DFT-LDA gives a (0 1 0)-oriented PtNiSi₂ surface (Pmc2₁, #26) (film thickness 11.7 Å) (remark: doubtful: it includes the strain energy of another functional's geometry) an E_surf of 2.57 J/m2.